Calculated properties

pristine copper (111) substrate, surface Cu atom (bonded to 9 Cu, and to C of the adsorbate; 0.2 Å above the adsorbate-free surface's top heavy atom; one of 2 alike) beside intact adsorbed RuCpEt(CO)2, θ = 1.14 nm⁻²
functional: r²SCAN on r²SCAN+rVV10 geometries
Bader effective charge of copper in the ground state: 0.07 e
Bader charge on core-ionised Cu, counting the hole's positive charge: 0.54 e